First-principles data

Formula & Space group & Case & Method & Remark & Highest phonon wavenumber at q = 0 (without LO–TO splitting) [cm^-1] \\
\hline
ordered CuIn$_{0.5}$Ga$_{0.5}$Te$_2$ & No. 82 & ε$_{biax}$ = +0.75% in the (110) plane & r2SCAN & without LO-TO splitting & 193 \\
Sc2NiAs & Amm2 & -1% biaxial strain in the (001) plane & PET-OMat-S (machine-learned potential) & without LO-TO splitting & 261 \\